Simulation summary

* Sn4Se5S3 (Cm): PBE direction-averaged hole mass m_h (harmonic mean) 0.768 m0
* MgCo2S4 (magnesium cobalt sulfide) (Fd-3m): SCAN (remark: doubtful) direction-averaged hole mass m_h (harmonic mean) 1.165 m0
* Li4SrN2 (I41/amd): WC direction-averaged hole mass m_h (harmonic mean) 4.180 m0, polycrystalline shear modulus in the Voigt-Reuss-Hill approximation 31.64 GPa, isotropic Young's modulus in the Voigt–Reuss–Hill (VRH) scheme 80.19 GPa, elastic stiffness constant C11 132.4 GPa, elastic stiffness constant C12 14.06 GPa
* Ba4HfTiZr2O12 (I4/mmm): PBEsol (remark: doubtful) direction-averaged hole mass m_h (harmonic mean) 1.216 m0
* InTe (indium(II) telluride) (R3m), two-dimensional (2D) nanosheet, 3-layer slab: LDA direction-averaged hole mass m_h (harmonic mean) 0.856 m0
* SrMgHfTiO6 (Pmm2): rVV10 (remark: doubtful) direction-averaged hole mass m_h (harmonic mean) 1.701 m0
* α-molybdic oxide, two-dimensional (2D) nanosheet, 2-layer slab: GLLB-SC direction-averaged hole mass m_h (harmonic mean) 1.368 m0
* CdIn2Se2S2 (C2): r2SCAN direction-averaged hole mass m_h (harmonic mean) 0.409 m0, enthalpy of mixing ΔH_mix from the I-4 end members CdIn2Se4 and CdIn2S4 2.602 meV/atom
* V2WO8 (P2): LAK direction-averaged hole mass m_h (harmonic mean) 1.887 m0
* Tl2O (thallous oxide) (R-3m): LDA (VWN) (remark: doubtful) direction-averaged hole mass m_h (harmonic mean) 0.452 m0
* Ga4Se3S (Cm), two-dimensional (2D) nanosheet, 1-layer: LDA direction-averaged hole mass m_h (harmonic mean) 2.902 m0
* SnBiSbTe4 (R3m), two-dimensional (2D) nanosheet, 1-layer: rVV10 direction-averaged hole mass m_h (harmonic mean) 0.190 m0
* Sr4Zr2SnPbO12 (P4/m): PBE (remark: doubtful) direction-averaged hole mass m_h (harmonic mean) 2.588 m0
* Zn2SnSiN4 (Pc): LDA direction-averaged hole mass m_h (harmonic mean) 0.533 m0
* Al2SeS (P63mc), two-dimensional (2D) nanosheet, 3-layer slab: PBE+D3(BJ) direction-averaged hole mass m_h (harmonic mean) 4.741 m0
* MoTe4Br (P-1): LDA (remark: doubtful) direction-averaged hole mass m_h (harmonic mean) 0.526 m0